Calculations on a Zr atom (bonded to 7 O at 2.09 to 2.39 Å; 2.3 Å from the defect's centre; 3.1 Å into the monoclinic ZrO2(010) from the electrode's outer plane) at an O vacancy (2.0 Å into the monoclinic ZrO2(010) from the electrode's outer plane) in a stack of monoclinic ZrO2(010) between TiN(001) electrodes with 5.5 more O per nm² with PBEsol ΔSCF on r2SCAN geometries (remark: atoms' shifts narrowly missed their lab check; one small model of the interface; includes a wider rearrangement of the stack; atoms move off their sites; the defect has rebonded away from its first site; a final state screened by an electron from the metal, up to 1 eV under the poorly screened one; the oxide's binding energies are probably too high) yield a difference of the Zr 3d binding energy from that of gaseous ZrF4 (the solid's counted from the Fermi level, and the gas's from the vacuum level) of -8.86 eV.